{"formula": "IrCo", "sg": "R3m", "xc": "SevenNet-l3i5 (machine-learned potential)", "remark": "not the ground state", "formation energy [eV/atom]": 0.04}
{"formula": "tetragonal MgIn5Se8", "sg": "I-4m2", "case": "neutral nitrogen in an interstitial position (N_{i}), 28-atom supercell", "xc": "SOGGA11", "density of electronic states g(E) within roughly 0.4 eV on either side of the Fermi level [states/eV per atom]": 0.129}
{"formula": "tetragonal Ti3MnRh4", "sg": "P4/mmm", "case": "neutral vacant titanium site (Va_{Ti}) (next to 8 Rh and 6 Ti), 32-atom host supercell, chemical potentials taken from the elemental phases", "xc": "PET-OMat-S (machine-learned potential)", "remark": "not the ground state", "defect formation energy [eV]": 1.67}
{"formula": "tetragonal NbMo2Pt", "sg": "P42/mmc", "case": "neutral vacant molybdenum site (Va_{Mo}), 32-atom host supercell, chemical potentials taken from the elemental phases", "xc": "PET-OMAD-S (machine-learned potential)", "defect formation energy [eV]": 2.67}
{"formula": "trigonal RbGaSbH (11-20) surface", "sg": "P3m1", "case": "4.4 Å thin film", "xc": "DFT-LDA", "electron affinity χ [eV]": 2.51}
{"formula": "monoclinic Hf4Zr3N8", "sg": "C2/m", "case": "neutral boron in an interstitial position (B_{i}), 30-atom supercell", "xc": "HSE", "density of electronic states g(E) within roughly 0.4 eV on either side of the Fermi level [states/eV per atom]": 0.203}
{"formula": "triclinic Cs2Hg3Ge2S8", "sg": "P-1", "case": "neutral hydrogen in an interstitial position (H_{i}), 30-atom host supercell, chemical potentials taken from the elemental phases", "xc": "DFT-LDA", "remark": "doubtful: it includes the strain energy of another functional's geometry", "defect formation energy [eV]": 0.99}
{"formula": "rhombohedral H3SeBr", "sg": "R3m", "xc": "PET-MAD-S 1.6+D3(BJ) (machine-learned potential)", "remark": "doubtful: it relaxed to a cell whose proportions differ from the given one's by over 8%", "G_Hill [GPa]": 6.22, "E_Hill [GPa]": 16.31, "elastic constant C11 [GPa]": 31.64, "elastic constant C12 [GPa]": 15.53, "elastic constant C13 [GPa]": 11.90, "elastic constant C33 [GPa]": 11.78}
{"formula": "NbNi2", "case": "(001) film, about 11 Å thick (on the ordered crystal's own axes), with V for the outermost Nb", "xc": "r²SCAN", "density of electronic states g(E) within roughly 0.2 eV on either side of the Fermi level [states/eV per atom]": 0.691}
{"formula": "rhombohedral Ga3AlAs4", "sg": "R3m", "case": "neutral vacant aluminum site (Va_{Al}) (site 1 of 2), 48-atom host supercell, chemical potentials taken from the elemental phases", "xc": "r2SCAN+D4", "remark": "doubtful: it includes the strain energy of another functional's geometry", "defect formation energy [eV]": 4.41}
{"formula": "triclinic BaCuBiTe3", "sg": "P-1", "case": "antimony at the bismuth position (Sb_{Bi}), on 1 of 6 sublattice sites", "xc": "GGA-PBEsol", "energy of substitution [eV]": 0.30}
{"formula": "rhombohedral BaCoF6", "sg": "R-3m", "case": "neutral vacant barium site (Va_{Ba}), 32-atom host supercell, chemical potentials taken from the elemental phases", "xc": "GGA-PBEsol", "remark": "doubtful", "defect formation energy [eV]": 11.77}